Simulation summary

MoSc₃N₄ (P2/c, monoclinic), gap: HSE06, wavelength: 589, thickness: 500 | r2SCAN with independent particles and HSE06's gap | difference in optical absorption threshold between polarizations 0.12 eV | absorption coefficient at 589 nm 61.77 per μm | maximum theoretical power conversion efficiency (PCE) of a solar absorber layer 500 nm thick 20.3 % | high-frequency dielectric constant ε∞ in the independent-particle approximation 15.35